Calculated properties

rVV10 run on orthorhombic VWIrRh5 in Amm2, No. 38 (remark: doubtful: it includes the strain energy of another functional's geometry) finished: ΔEf = -0.3 eV/atom